{"compound": "the reaction CH3OH* → CH2OH* + H* on Ir(111) precovered with 3.1 acac per nm²", "system": "1.61 nm² cell, acac: acetylacetonate", "method": "RPBE//rev-vdW-DF2", "remark": "the layer has a lower arrangement that the search missed; the search may have missed a lower arrangement of the layer", "activation energy (E_a) relative to the adsorbed reactant state [eV]": 2.10, "transition-state energy relative to the gas-phase reactant [eV]": 2.18}
{"compound": "the reaction Rh(acac)(cod)* → Rh(CH3C(O)CHC(CH2)O)(cod)* + H* on Rh(111) precovered with 23.5 B per nm²", "system": "1.57 nm² cell, acac: acetylacetonate, cod: 1,5-cyclooctadiene", "method": "r²SCAN+rVV10//rev-vdW-DF2", "remark": "the same calculation in rev-vdW-DF2 missed its lab check on clean surfaces' barriers; the surface itself rearranges; an adsorbed state may be short-lived; the layer has a lower arrangement that the search missed; the search may have missed a lower arrangement of the layer; the slab's lower magnetic state isn't used", "activation energy (E_a) relative to the adsorbed reactant state [eV]": 1.28}
{"compound": "the reaction Ru(acac)2(CO)2* → Ru(CH3C(O)CHC(CH2)O)(acac)(CO)2* + H* on Ru(0001) precovered with 5.7 NH per nm²", "system": "1.59 nm² cell, acac: acetylacetonate", "method": "optB88-vdW//rev-vdW-DF2", "remark": "the same calculation in rev-vdW-DF2 missed its lab check on clean surfaces' barriers", "activation energy (E_a) relative to the adsorbed reactant state [eV]": 0.27, "change in transition-state energy from the clean surface, with both energies relative to the gas [eV]": 0.66}
{"compound": "loss of one H atom from adsorbed CH3OH to the Mo(321) surface, leaving CH3O* and H*, at a N(CH3)2 precoverage of 3.6 per nm²", "system": "slab area 1.11 × 10⁻¹⁴ cm² per cell", "method": "optB88-vdW//rev-vdW-DF2", "remark": "the same calculation in rev-vdW-DF2 missed its lab check on clean surfaces' barriers", "activation energy (E_a) relative to the adsorbed reactant state [eV]": 0.25, "reverse activation barrier from the separately adsorbed products [eV]": 2.07, "change in transition-state energy from the clean surface, with both energies relative to the gas [eV]": 0.55}